{"formula": "ordered GeTe0.875Se0.125", "sg": "R3m, No. 160", "xc": "r²SCAN+rVV10", "V/N [A^3/atom]": 26.8}